Simulation summary

At the LDA level, Al$_{2}$AsInP$_{2}$ (space group P3m1) shows a hole mass (harmonic mean over directions) of 0.220 m_e, a shear modulus (Hill average) of 40.30 GPa, a Young's modulus (Hill average) of 102.9 GPa, an elastic constant C11 of 137.2 GPa and an elastic constant C12 of 49.05 GPa.

According to SevenNet-0 (machine-learned potential), InN$_{6}$Sc$_{5}$ (space group Cmmm) (shear strain of +1.5% between the [100] and [001] directions) has an energy relative to the unstrained cell of 0.941 meV/atom and a shear stress of 1.713 GPa.

According to PBEsol, ordered CuCl$_{0.25}$I$_{0.75}$ (space group Cm) (shear strain of +3.6% between the [001] and [010] directions) has a hole mass (harmonic mean over directions) of 0.518 m_e, an energy relative to the unstrained cell of 1.426 meV/atom and a shear stress of 0.527 GPa.

At the PBEsol level, a nanosheet of In$_{8}$SSe$_{5}$Te$_{2}$ (uniaxial strain ε$_{yy}$ = +1.5%, y in-plane and ⊥ shortest lattice vector) shows a hole mass (harmonic mean over directions) of 0.266 m_e, an energy relative to the unstrained cell of 1.138 meV/atom and a uniaxial stress, positive in tension of 0.704 N/m.

At the vdW-DF level, NbTi2Ni2Si3 (space group Pm) shows a volume of 14.8 Å³/atom.

At the vdW-DF-cx level, ordered PbGe$_{0.5}$Sn$_{0.5}$ (space group P$\bar{4}$m2) shows a theoretical band gap of 0.00 eV.

According to rev-vdW-DF2, CuO$_{6}$Sn$_{5}$ (space group P4mm) (+2.4% (001) biaxial strain) has a volume of 17.5 Å³/atom.

At the PBEsol level, layered perovskite KLaO$_{4}$Ti (-1% (001) biaxial strain) shows an energy relative to the unstrained cell of 1.618 meV/atom and a mean in-plane stress, positive in tension of -1.728 GPa.

At the PBE level, a nanosheet of ClInO shows a lowest optical phonon at the zone centre (negative if imaginary) of 67.72 cm⁻¹.

At the PBEsol level, theta-Al$_{2}$O$_{3}$ (shear strain of +4.5% between the [010] and [100] directions) shows a hole mass (harmonic mean over directions) of 4.029 m_e.

At the PBEsol level, LaPb2TaO6 (space group R3) shows a theoretical smallest direct gap of 2.390 eV.

At the MACE-MPA-0 (machine-learned potential) level, AgBSi (space group P6$_{3}$/mmc) (remark: doubtful: it relaxed to a cell whose proportions differ from the given one's by over 8%) shows a lowest optical phonon at the zone centre (negative if imaginary) of -59.15 cm⁻¹.

At the PBE level, ordered Ga$_{0.75}$Al$_{0.25}$Bi (space group R3m) shows a volume of 34.1 Å³/atom.

At the WC level, CNTi$_{2}$ (space group Pmm2) (+2.4% (100) biaxial strain) shows a density of states within about 0.2 eV of the Fermi level of 0.774 states/eV per atom and a mean Fermi velocity of 2.129 10⁵ m/s.

At the PBEsol level, Hf2Zr3Ti3N8 (space group P2/m) (-1.5% biaxial strain in the (001) plane) shows a lattice constant a of 6.147 Å, a lattice constant b of 3.082 Å, a lattice constant c of 8.910 Å, a density of 8.718 g/cm³, a mean distance to the nearest neighbour of 2.151 Å and a shortest distance from N to its first shell of neighbours of 2.109 Å.

According to PBE, a nanosheet of SbScSe$_{3}$ has a hole mass (harmonic mean over directions) of 0.385 m_e.